{"compound": "HfMoSe2Te2", "space_group": "P-3m1", "method": "rVV10", "bulk modulus [GPa]": 37}